* HfO$_{2}$/largely disordered Ni$_{3}$Zr interface, with 7 interfacial O atoms per nm²: DFT-r2SCAN (remark: a learned potential made the glass; this method failed its lab check) effective work function 4.166 eV
* HfSiO$_{4}$/crystalline HfWN$_{2}$ interface, with 4.5 interfacial O atoms per nm²: DFT-r2SCAN (remark: a learned potential made the glass; this method failed its lab check) effective work function 4.425 eV
* HfO$_{2}$/Y$_{3}$Ni interface: DFT-r2SCAN (remark: a learned potential made the glass; this method failed a lab check: effective work function on HfO₂) effective work function 3.307 eV
* crystalline Ta3ZrN4 on amorphous HfSiO4 with 2 O/nm² between them: DFT-r2SCAN (remark: a learned potential made the glass; this method failed its lab check) effective work function 5.582 eV
* ZrO$_{2}$/Zr$_{3}$Si interface: DFT-r2SCAN (remark: a learned potential made the glass; this method failed a lab check: effective work function on HfO₂) effective work function 3.674 eV
* ZrO$_{2}$/crystalline RhW interface, with 4.5 interfacial O atoms per nm²: DFT-r2SCAN (remark: a learned potential made the glass; this method failed its lab check) effective work function 4.479 eV
* HfSiO$_{4}$/W$_{3}$Ti interface: DFT-r2SCAN (remark: a learned potential made the glass; this method failed a lab check: effective work function on HfO₂) effective work function 4.144 eV
* Al$_{2}$O$_{3}$/Ti interface: DFT-r2SCAN (remark: a learned potential made the glass; this method failed a lab check: effective work function on HfO₂) effective work function 3.745 eV
* Ru3Zr on amorphous HfSiO4: DFT-r2SCAN (remark: a learned potential made the glass; this method failed a lab check: effective work function on HfO₂) effective work function 4.297 eV
* HfSiO$_{4}$/Sn interface: DFT-r2SCAN (remark: a learned potential made the glass; this method failed a lab check: effective work function on HfO₂) effective work function 4.613 eV
* Al$_{2}$O$_{3}$/crystalline Zr$_{3}$TaN$_{4}$ interface, with 4.5 interfacial O atoms per nm²: DFT-r2SCAN (remark: a learned potential made the glass; this method failed its lab check) effective work function 4.484 eV
* Al$_{2}$O$_{3}$/AlLu interface: DFT-r2SCAN (remark: a learned potential made the glass; this method failed a lab check: effective work function on HfO₂) effective work function 3.542 eV